DFT results

rhombohedral La₂Se₃ (R3̄m, no. 166) by r2SCAN+rVV10 (remark: doubtful: it includes the strain energy of another functional's geometry) → E_f -2.19 eV atom⁻¹; vs lab value: La2Se3 (I-43d): formation enthalpy = -933.5 kJ/mol, or -1.935 eV/atom